## C diffusion along the Σ11 (113)[1-10] symmetric tilt grain boundary in fcc Ir
DFT-PBEsol results
remark: the same calculation in r2SCAN missed its lab check
ΔE_seg (reference: most stable solute site in bulk Ir, negative = segregation favored): -0.66 eV